{"formula": "loss of one H atom from adsorbed CH₃CH₂OH to the Ru(0001) surface, leaving CH₃CHOH* and H*, at an oxygen precoverage of 9.8 atoms per nm²", "case": "simulation cell of 1.02 nm² in the surface plane", "xc": "harmonic transition-state theory on optB88-vdW//rev-vdW-DF2", "remark": "the same calculation in rev-vdW-DF2 missed its lab check on clean surfaces' barriers; the barrier may be too high, as the path starts above the reactants' lowest state", "log10 k_f(200 °C) in s⁻¹": 0.8, "log10 k_f(300 °C) in s⁻¹": 3.0, "log10 k_f(400 °C) in s⁻¹": 4.5, "log10 of the reverse rate constant in s⁻¹ at 300 °C, per site at unit coverages": 10.7}
{"formula": "ordered Ga₀.₇₅Al₀.₂₅P", "sg": "P4̄3m, cubic", "case": "Cu_{Al}, ordered alloy", "xc": "DFT (r2SCAN)", "closest copper–phosphorus distance, charge state +1 [Å]": 2.30, "off-centre displacement of the Cu atom at charge +1 [Å]": 0.01, "closest copper–phosphorus distance, charge state -1 [Å]": 2.29, "off-centre displacement of the Cu atom at charge -1 [Å]": 0.02, "closest copper–phosphorus distance, charge state -2 [Å]": 2.27, "off-centre displacement of the Cu atom at charge -2 [Å]": 0.01}
{"formula": "C-type yttrium(III) oxide", "case": "V_{Y}, Y site, CN = 6 (O), d_avg = 2.28 Å, M = 2 μB (q = +1), 1 μB (q = 0)", "xc": "hybrid DFT (HSE06)", "remark": "the host also self-traps holes; such energies were too low in their lab check", "vertical valence-band-to-defect transition energy, initial charge +1 [eV]": 2.22}
{"formula": "Cu (copper)", "sg": "Fm3̄m, cubic", "case": "(111) cleavage through a layer of substitutional Sn on Cu sites, 6.03 Sn atoms/nm² (1 per 3 primitive surface cells), charge-neutral supercell, cleaved between atomic layers 2.06 Å apart", "xc": "RPBE on rescaled r²SCAN geometries", "remark": "not checked against measurements", "ideal work of separation to form two relaxed surfaces [J/m^2]": 1.151}
{"formula": "trigonal yttrium oxide fluoride", "case": "Cr_{Y}", "xc": "DFT (r2SCAN)", "on-site magnetic moment of Cr in the +2 charge state, integrated over the PAW sphere [μ_B]": 0.93, "on-site magnetic moment of Cr in the +1 charge state, integrated over the PAW sphere [μ_B]": 1.81, "on-site magnetic moment of Cr in the 0 charge state, integrated over the PAW sphere [μ_B]": 2.62, "on-site magnetic moment of Cr in the -1 charge state, integrated over the PAW sphere [μ_B]": 3.27, "on-site magnetic moment of Cr in the -2 charge state, integrated over the PAW sphere [μ_B]": 2.92}
{"formula": "a single Fe adatom at a B step (with a triangular microfacet) of Ag(111)", "xc": "DFT-PBEsol", "relative energy of the lower-edge step site (terrace = 0) [eV]": -0.765}
{"formula": "RuAl (ruthenium monoaluminide)", "sg": "Pm3̄m, cubic", "case": "silicon atoms randomly occupying aluminum lattice sites, concentration 24% on the aluminum sublattice, 11.8 per 100 sites overall", "xc": "r²SCAN on PBEsol geometries", "DOS at E_F [states/(eV atom)]": 0.67}
{"formula": "chlorine-doped γ-InSe, R3m, with Cl substituting for 2% of the Se atoms (3.4×10²⁰ /cm³)", "case": "bulk layered host, neutral dopant superlattice, site next to 3 In on the +z side of its layer, pristine r2SCAN+rVV10 lattice constants, without spin-orbit coupling", "xc": "r²SCAN on r²SCAN+rVV10 geometries", "remark": "not checked against measurements", "zone-folding-corrected Fermi velocity ratio v_F(doped)/v_F(undoped band)": 0.94, "Bloch spectral weight of the unfolded band at the Fermi level E_F [%]": 81, "Cl-projected weight of the band at E_F [%]": 3.9, "site-projected band weight at the Fermi surface (replaced atom, before doping) [%]": 0.7}
{"formula": "Cl-terminated Si₀.₅Ge₀.₅(100)-(2×1) surface with one Cl per dimer atom", "case": "etch step H(g) → H (on its neighbour Si), with the surface's Si-Si parted (the first reaction of H• near the Si-Si back bond of (*Ge)(*GeCl)(*Si)SiCl), lateral cell area of 1.22 nm²", "xc": "RPBE//r²SCAN+rVV10", "remark": "not checked against measurements; one random arrangement of the alloy", "reactant adsorption energy before reaction (negative means binding) [eV]": 0.08, "ΔE_rxn (separated reactants → product) [eV]": -0.81}
{"formula": "polar orthorhombic (Pca21) Hf0.5Zr0.5O2 with Ce on 12.5% of the cation sites", "case": "(001) film at +2% biaxial strain, one quasi-random Hf14Zr14Ce4O64 cell, uniform polarization reversal with oxygen crossing the cation planes, through Pbcm", "xc": "DFT (LDA)", "remark": "the same calculation in r2SCAN+rVV10 missed its lab check; real films switch at far lower fields", "intrinsic coercive field from the maximum slope of the switching path, forward [MV/cm]": 14.1, "backward-switching intrinsic E_c, from the steepest gradient of the energy–polarization path [MV/cm]": 14.1}
{"formula": "SiO₂(101) (α-cristobalite, 4.9 single silanols/nm²)", "case": "reaction O-Ge(OEt)3* + NH3 → O-Ge(NH2)(OEt)2* + EtOH (co-reactant's ligand exchange; following O-H* + Ge(OEt)4 → O-Ge(OEt)3* + EtOH; the grafted Ge is bonded to one O of the surface), periodic cell with a 1.63 nm² cross section", "xc": "transition-state theory on r²SCAN+rVV10", "remark": "this method missed its lab check on barriers; a higher saddle may lie on the way; the products lie above the transition state", "log10 of the gas-surface reaction rate per available site (s⁻¹) at a reactant partial pressure of 1 Torr and 100 °C": 0.8, "log10 of the gas-surface reaction rate per available site (s⁻¹) at a reactant partial pressure of 1 Torr and 200 °C": 0.7, "log10 of the gas-surface reaction rate per available site (s⁻¹) at a reactant partial pressure of 1 Torr and 300 °C": 0.7, "log10 of the gas-surface reaction rate per available site (s⁻¹) at a reactant partial pressure of 1 Torr and 400 °C": 0.7, "log10 of the first-order rate constant in s⁻¹ for barrier crossing from the adsorbed state at 100 °C": 2.4, "log10 of the first-order rate constant in s⁻¹ for barrier crossing from the adsorbed state at 200 °C": 4.2}
{"formula": "[Ni(CH₂N₅)₂(OH)(H₂O)₃]⁻ in aqueous solution", "case": "octahedral, triplet, ligand bound by 2 ring N; ligand, in any protonation state: 5-aminotetrazolate", "xc": "B3LYP-D4/C-PCM with no outer waters", "remark": "a species may have a lower form", "d(O–H) of the most positively charged hydrogen [Å]": 0.970, "ZPE correction [kJ/mol]": 510.0, "nickel coordination number (CN)": 6}
{"formula": "fluorinated monoclinic HfO2(-111), with 18.3 F per nm²", "case": "C atom (bonded to 3 H and Si; one of 3 alike) of intact adsorbed SiMe3(OMe), coverage 0.76 per nm²", "xc": "PBEsol ΔSCF on r²SCAN+rVV10 geometries", "remark": "its lab check passed, but had no case like this; the surface is metastable, as it has a lower form; a bond of the surface opens", "C 1s BE (vs. E_vac of the adsorbate-free surface, one-point calibration to experiment) [eV]": 290.82}
{"formula": "amorphous InGaZnO4 with 6.9 OH per nm²", "case": "band of the umbrella of CH3 bonded to C (mixed with the bend of CH bonded to two C and O; 2 modes per cell) at the reacting site after the step O-AlMe(OiPr)* + H2O → O-Al(OH)(OiPr)* + CH4 (earlier: AlMe2(OiPr) monomer binds at O-H and loses Me as CH4), 1.2 nm² cell", "xc": "r²SCAN+rVV10", "remark": "such values missed their lab check in r2SCAN+rVV10; one small patch, and a learned potential made the glass; the product may have lower forms", "lower end of the band's harmonic frequency range [cm⁻¹]": 1386, "harmonic wavenumber of the highest mode in the band [cm⁻¹]": 1401}
{"formula": "a-In–Ga–Zn–O with cation ratio In:Ga:Zn = 5:1:3", "case": "hydroxyl's O at interstitial H (charge -1; with two electrons trapped on metals)", "xc": "r²SCAN ΔSCF", "remark": "a learned potential made the glass; without the cell's charged background, about 0.2 eV higher per unit of positive charge; most sites may ionize in a larger cell; some sites aren't minima in HSE06; most sites include a lasting rearrangement of the glass; most sites are probably less stable than at charge +1", "mean O 1s binding energy of 26 sites minus that of all O atoms in the defect-free film [eV]": 1.14, "E_b(O 1s, lowest of 26 sites) − E_b(O 1s, defect-free film mean) [eV]": 0.29, "XPS binding-energy shift of O 1s from the oxygen average in the defect-free film (highest value among 26 sites) [eV]": 2.03, "O 1s XPS binding energy shift from the oxygen average of the defect-free film, mean of the 10 sites coordinated to 2 In and 1 Zn [eV]": 1.08, "mean O 1s core-level binding-energy shift over the 4 sites bonded to 3 In (relative to the O mean in the defect-free film) [eV]": 1.04}
{"formula": "polar orthorhombic (Pca21) HfO2 with Y on 6.25% of the cation sites and compensating vacancies on 1.56% of the O sites", "case": "clamped to the polar phase's (111) plane at +1% biaxial strain, in its own lowest orientation, one quasi-random Hf30Y2O63 cell", "xc": "HSE06 on r²SCAN+rVV10 geometries", "remark": "not checked against measurements", "energy relative to the polar o-phase (Pca2_1) film [meV per formula unit]": 0.0}
{"formula": "monoclinic ZrO2", "sg": "P21/c", "case": "Pd on Zr's site, net spin 2 μB at charge +2 and 1 μB at charge +1, in a metastable form at charge +2", "xc": "DD-r²SCAN", "remark": "the same atoms are lower as another defect; the host also self-traps holes; from an extrapolated curve; such barriers missed their lab check, and real ones can be far lower", "height of the crossing point above the initial-state minimum in the configuration coordinate diagram, hole capture at q = +1 [eV]": 0.04, "nonradiative hole capture barrier in the Marcus approximation, charge state +1 before capture [eV]": 0.05}
{"formula": "CO on the bare Si(111) (2×2) adatom–rest-atom surface", "case": "coverage 0.65 per nm², reacted: its C on 2 Si, inserted into a surface bond, and in the surface 1 Si-Si bond opened", "xc": "RPBE-D3//r²SCAN+rVV10", "remark": "the same calculation in r2SCAN+rVV10 missed its lab check; other products may be lower", "reactive chemisorption energy, gas-phase reference (negative = exothermic) [eV]": -0.51}
{"formula": "W(110) (clean surface)", "case": "C atom (bonded to 2 H, C and Zn) of intact adsorbed ZnEt2, coverage 0.88 × 10¹⁴ cm⁻²", "xc": "r²SCAN on r²SCAN+rVV10 geometries", "remark": "at best metastable, as a reacted form is lower", "net Bader charge of the carbon atom in the ground state [e]": -0.31, "atoms-in-molecules (AIM) charge on C with the core vacancy present and its charge counted [e]": -1.13, "ΔN_Bader of the adsorbate (core-hole state minus ground state, overestimates charge transfer)": 0.60}
{"formula": "bare Pd(111)", "case": "surface Pd atom (bonded to H and 9 Pd; level with the adsorbate-free surface's top heavy atom; one of 3 alike) beside reacted HBr (split into Br (on Pd) and H (on Pd)), coverage 0.95 per nm²", "xc": "r²SCAN on r²SCAN+rVV10 geometries", "remark": "other products may be lower", "net Bader charge of the palladium atom in the ground state [e]": 0.01, "atoms-in-molecules (AIM) charge on Pd with the core vacancy present and its charge counted [e]": 0.19, "full span of initial-state Pd 3d5/2 XPS shifts within the set of like atoms (highest − lowest) [eV]": 0.10}
{"formula": "amorphous gallium zinc oxide with an atomic Ga:Zn ratio of 1:2", "case": "O atom (bonded to 1 Ga and 2 Zn; 1.97 Å from the defect) at interstitial H (charge -1; as a hydroxyl; nearest metals Zn at 2.4 Å, Zn at 2.4 Å, Ga at 2.5 Å, Zn at 2.9 Å and Zn at 3.1 Å)", "xc": "HSE06 on r²SCAN geometries", "remark": "such values missed their lab check; a learned potential made the glass; metals trap two of the electrons, and in HSE06 such forms are almost never as stable as charge +1; includes a lasting rearrangement of the glass", "¹⁷O QCC (C_Q) [MHz]": 4.00}
{"formula": "amorphous gallium zinc oxide with an atomic Ga:Zn ratio of 1:1", "case": "Zn atom (bonded to 4 O; 3.20 Å from the defect) at an O vacancy with one H 2.2 Å away (charge -1; as H on metal; the missing O was bonded to 2 Ga and 2 Zn; the metals nearest to the vacant site are Ga at 1.4 Å, Ga at 1.6 Å, Zn at 2.1 Å, Zn at 2.6 Å and Zn at 2.7 Å)", "xc": "DFT (r2SCAN)", "remark": "such values missed their lab check; a learned potential made the glass; metals trap two of the electrons", "C_Q(⁶⁷Zn) [MHz]": -12.7, "quadrupolar asymmetry parameter η_Q": 0.09}
{"formula": "H⁺ dissociation from aqueous [AsO₂(C₂H₃O₂)(OH)]⁻ to form [AsO₃(C₂H₃O₂)]²⁻", "case": "ligand, in any protonation state: acetate", "xc": "PBE0-D3(BJ)/SMD//B3LYP-D4 with 12 explicit outer waters", "remark": "the same calculation in ωB97M-V/SMD missed its lab check; the method's mean absolute error on like measurements is 2.2 log units; a species may have a lower form", "acid ionization constant (pK_a) at 25 °C": 7.6}
{"formula": "amorphous indium zinc oxide with an atomic In:Zn ratio of 2:1", "case": "O atom (bonded to 1 In and 3 Zn; 3.51 Å from the defect) at an O vacancy (charge +2; the missing O was bonded to 2 In and 2 Zn; nearest metals Zn at 2.1 Å, In at 2.4 Å, Zn at 2.5 Å, In at 2.7 Å and In at 3.2 Å)", "xc": "DFT (r2SCAN)", "remark": "not checked against measurements; a learned potential made the glass; without the cell's charged background, about 0.2 eV higher per unit of positive charge; with the core hole its sign may differ", "O 1s binding energy shift in the initial-state approximation, relative to the O mean in the pristine film [eV]": 0.11, "ΔE_B(O 1s, initial state) with respect to the same site in the defect-free cell [eV]": 0.10}
{"formula": "Fe substituting for W next to O substituting for Se in free-standing single-layer 2H-WSe₂", "xc": "r²SCAN+rVV10", "remark": "a lower bound, as the guest's own compounds aren't counted; not checked against measurements", "charge-neutral defect formation energy for tungsten-rich growth, with iron from the body-centered cubic metal and oxygen from O₂ gas [eV]": -0.06, "charge-neutral defect formation energy for selenium-rich growth, with iron from the body-centered cubic metal and oxygen from O₂ gas [eV]": -0.87}
{"formula": "amorphous indium zinc oxide with an atomic In:Zn ratio of 5:1", "case": "O atom (neighbours Zn at 1.95 Å (which has 3 O), In at 2.08 Å (5 O), In at 2.11 Å (6 O), In at 2.34 Å (6 O); 2.98 Å from the defect) at interstitial H (charge -1; as H on metal; nearest metals Zn at 1.7 Å, In at 2.2 Å, In at 2.4 Å, Zn at 3.1 Å and In at 3.1 Å)", "xc": "DFT (r2SCAN)", "remark": "such values missed their lab check; a learned potential made the glass; usually not the lowest form at this charge; includes a lasting rearrangement of the glass", "¹⁷O QCC (C_Q) [MHz]": 1.67, "quadrupolar asymmetry parameter η_Q": 0.75}
{"formula": "solid Mn(C4H11NO)(acac)2 (C4H11NO has SMILES CN(C)CCO)", "case": "crystalline molecular solid, P1̄ symmetry, primitive-cell Z = 2", "xc": "r²SCAN-D4//rev-vdW-DF2", "remark": "the same calculation in rev-vdW-DF2 missed its lab check on differences between like compounds", "static energy of sublimation ΔE_sub, phonons and molecular vibrations excluded [kJ/mol]": 149.2, "sublimation enthalpy ΔH_sub at 298 K [kJ/mol]": 145.6, "van der Waals (D4) contribution to the static-lattice sublimation energy [kJ/mol]": 73.2}
{"formula": "4H-carborundum", "case": "Cd_{C}, 4H polytype, 1×10²⁰ cm⁻³ neutral defects on hexagonal C sites, 2 unpaired electrons each, orientational average", "xc": "HSE06 (partly with r²SCAN force constants) + T-matrix and Boltzmann transport", "remark": "the same calculation in r2SCAN missed its lab check; leaves out scattering by the defect's spin or reorientation; from a small supercell, whose images affect the defect strongly", "phonon thermal conductivity k_ph at 300 K for a Casimir length of 20 nm [W m-1 K-1]": 22.8, "phonon thermal conductivity k_ph at 300 K for a Casimir length of 100 nm [W m-1 K-1]": 44.3, "phonon thermal conductivity k_ph at 300 K for a Casimir length of 1000 nm [W m-1 K-1]": 67.2}
{"formula": "hexagonal lanthanum(III) oxide", "sg": "P3̄m1, trigonal", "case": "Cu_{La}, spin state with total moment 1 μB for defect charge +1 and 0 μB for defect charge 0", "xc": "DFT (r2SCAN)", "remark": "it has rearranged away from the named sites; the same atoms are lower as another defect", "mass-weighted displacement ΔQ between charge states +1 and 0 [amu^½ Å]": 2.18, "largest single-atom relaxation between charge states +1 and 0 [Å]": 0.09}
{"formula": "La on Si's site near the interface of nitrided SiO2 on the polar faces of 4H-SiC", "case": "2.9 Å into the 4H-SiC from interface 1, the Si face, (0001), of 4H-SiC against nitrided SiO2", "xc": "hybrid DFT (HSE06)", "remark": "one site in one model; a metastable level", "+2/+1 trap level above the valence band edge of 4H-SiC [eV]": 0.53, "+1/0 trap level above the valence band edge of 4H-SiC [eV]": 0.39}
{"formula": "(111) CaF₂ surface", "case": "reaction Ca(NMe2)* + F* + Ga(NMe2)3(g) → Ca(NMe2)2* + GaF(NMe2)2(g) at a top Ca atom (originally bonded to 7 F), lateral cell area of 1.52 nm²", "xc": "rev-vdW-DF2//r²SCAN+rVV10", "remark": "not checked against measurements; a state may be metastable", "energy of reaction for ligand uptake [eV]": 1.48}
{"formula": "amorphous form of Ga₂O₃", "case": "O atom (bonded to 3 Ga; 3.24 Å from the defect) at an O vacancy holding one H (charge -1; as H on metal; the missing O was bonded to 3 Ga; nearest metals Ga at 1.9 Å, Ga at 1.9 Å, Ga at 2.0 Å, Ga at 2.6 Å and Ga at 3.2 Å)", "xc": "HSE06 on r²SCAN geometries", "remark": "such values missed their lab check; a learned potential made the glass; metals trap two of the electrons", "¹⁷O QCC (C_Q) [MHz]": 5.93}